Within GGA-PBE, titanium niobium silicide (TiNbSi4) (Amm2) (remark: doubtful: it includes the strain energy of another functional's geometry) is found to have a formation energy of -0.50 eV per atom.